Computed values

In2GaAlS6 (R3), under 1 GPa pressure / DFT-PBE / volume: 20.1 Å³/atom
SnGeSe2, sheet, +1.2% biaxial strain in its plane / DFT-HSE06 (remark: doubtful: the k-points may have missed a band edge, or a crossing of bands) / computed smallest direct gap: 1.783 eV
cubic double perovskite barium yttrium niobate, uniaxial strain ε = -4.5% along [111] / DFT-PBEsol / energy relative to the unstrained cell: 17.79 meV/atom / uniaxial stress, positive in tension: -8.669 GPa
cubic CaTiO3 (Pm-3m) / AM05 / computed band gap: 1.89 eV; vs experiment: CaTiO3 (orthorhombic, Pnma): band gap 3.6 eV
La3ScO6 (P3m1) / DFT (LDA) / volume: 14.4 Å³/atom
TiWAl6 (C2/m) / EAM (force field) (remark: doubtful: it relaxed to a cell whose proportions differ from the given one's by over 8%) / bulk modulus: 81 GPa
Ba2ZrTiO6 (I4/mmm) / DFT-r2SCAN / density: 6.150 g/cm³ / mean distance to the nearest neighbour: 2.183 Å / lattice constant a: 5.795 Å / lattice constant c: 8.195 Å / mean distance from the Ba site to its 8 nearest neighbours: 2.898 Å
MoCo2Al (Fm-3m), uniaxial strain ε = -3% along [001] / DFT (LDA) / net magnetic moment: 0.39 μB/atom
β-tin(IV) nitride, (0001) biaxial strain, ε = +3% / PBEsol+D3 / volume: 17.6 Å³/atom
strontium titanium oxide (SrTiO3) (Pm-3m), same cell size and shape as SrZrO3 / DFT-PBE / mean distance to the nearest neighbour: 2.260 Å / mean distance from the Ti site to its 6 nearest neighbours: 2.087 Å
tetragonal perovskite CsAgF3, +4.5% equibiaxial strain in (001), other strain components zero / DFT-PBEsol / density of states within about 0.2 eV of the Fermi level: 0.210 states/eV per atom
Cs2PbS3 (Cmcm) / RPBE / mean electron effective mass: 0.90 m_e
BiVAs2Cl2 (Pm) / HSEsol / largest spin moment on one atom: 2.138 μB
hexagonal diamond Si (P63/mmc), -1% uniaxial strain along [1-100] / modified Tersoff (force field) / lowest optical phonon at the zone centre (negative if imaginary): 196.1 cm⁻¹
Co3NiGeSi3 (Pm) / SevenNet-l3i5 (machine-learned potential) (remark: doubtful: it relaxed to a cell whose proportions differ from the given one's by over 8%) / lowest optical phonon at the zone centre (negative if imaginary): 131.5 cm⁻¹
NaLiNb2O6 (R3) / DFT-PBEsol (remark: doubtful: it includes the strain energy of another functional's geometry) / formation energy: -2.59 eV/atom